{"formula": "trigonal Ru5Pt2Si2Ge2", "sg": "P3m1", "xc": "PET-OMat-S (machine-learned potential)", "minimum optical phonon frequency ω_min at the Γ point (imaginary modes negative) [cm^-1]": 48.80}